First-principles data

| crystal | symmetry | case | functional | result |
|---|---|---|---|---|
| intermetallic PdAuAgBi | R-3m, rhombohedral | 20 GPa | PBEsol | theoretical bandgap 0.00 eV |
| barium calcium tungsten oxide Ba2CaWO6 | I4/m, tetragonal | - | LDA | me* 0.79 m₀ |